First-principles data

Within transition-state theory on PBEsol, a single Bi adatom at a close-packed step on vicinal Rh(100) (remark: the same calculation in r2SCAN+rVV10 missed its lab check on barriers) is found to have a jump rate per path parallel to the step at its foot, 25 °C of 6600 s⁻¹, a jump rate per path parallel to the step at its foot, 100 °C of 340000 s⁻¹, a jump rate per path parallel to the step at its foot, 250 °C of 3e+07 s⁻¹ and a jump rate per path parallel to the step at its foot, 400 °C of 3.7e+08 s⁻¹.